Computed values

Formula  Space group  Case  Theory  Remark  Formation energy (EF = Eg/2) [eV]
CaBi6V4O20  P-1, No. 2  Sn-on-Bi substitution, 2i site, fractional coordinates 0.2, 0.71, 0.67, growth regime where this defect forms most readily  r2SCAN with HSE06 band edges  -  1.03
hexagonal GaN  -  Se-on-N substitution, defect formation energy minimized over growth conditions  r2SCAN with HSE06 band edges  further charges may be stable  2.04